First-principles data

diamond (carbon), vacancy-germanium pair (VC–GeC), charge -1, spin 1/2, about C2h symmetry, nucleus: C with 4 C at 1.53 to 1.55 Å, 2.44 Å from the atom with the most spin, mean of 4 alike by r2SCAN on HSE06 geometries (remark: in a test radical the isotropic part was over 25% off the all-electron value) -> carbon-13 contact hyperfine coupling 7.93 MHz, dipolar part of the ¹³C hyperfine interaction, (A∥ − A_iso)/2 1.96 MHz
4H-SiC [P63mc], Mg on Si's site next to interstitial F, 4H polytype, charge 0, spin 1/2, on the quasi-cubic site of Si, about Cs symmetry, nucleus: C with 3 Si at 1.81 to 1.83 Å and 1 Mg at 2.02 Å, 3.61 Å from the atom with the most spin, mean of 2 alike by DD-PBE0 on HSE06 geometries -> carbon-13 contact hyperfine coupling 3.08 MHz, dipolar part of the ¹³C hyperfine interaction, (A∥ − A_iso)/2 4.60 MHz, spin density integrated over the atom's Voronoi cell 0.042 electrons